| Crystal | Symmetry | Case | Method | Result | experiment |
|---|---|---|---|---|---|
| WV2S2Se4 | P3m1, #156 | in the ferromagnetic phase | rev-vdW-DF2 | lattice constant a 3.255 Å; lattice constant c 19.47 Å; density 6.189 g/cm³; mean distance to the nearest neighbour 2.463 Å | - |
| BeCu2TiTe4 | I-4 | - | r²SCAN | density 5.541 g/cm³; mean distance to the nearest neighbour 2.514 Å; lattice constant a 5.919 Å; lattice constant c 11.88 Å; mean distance from the Ti site to its 4 nearest neighbours 2.639 Å | - |
| Mg2AgAlTe4 | I-42m, #121 | under biaxial strain of -1.5% in the (100) plane | PET-OMAD-S (machine-learned potential) | energy relative to the unstrained cell 1.849 meV/atom; mean in-plane stress, positive in tension -0.637 GPa | - |
| Fe3Pt | P4/mmm, #123 | - | OFR2 | net moment 2.18 μB/atom | Fe3Pt (Cu3Au (L1_2) type, ordered, Pm-3m): saturation moment per atom 2.2 μB (extrapolated to 0 K, magnetization) |